{"compound": "single Cu adatom on the Co_0.75Si_0.25 top layer of Co(0001)", "method": "transition-state theory on RPBE", "remark": "not checked against measurements; the added element's arrangement is assumed; only a scale, as the barrier is under 3 kT", "adatom hop rate per path along the easy diffusion direction at 100 °C [s⁻¹]": 1.1e+11, "adatom hop rate per path along the easy diffusion direction at 250 °C [s⁻¹]": 2.4e+11, "adatom hop rate per path along the easy diffusion direction at 400 °C [s⁻¹]": 3.6e+11}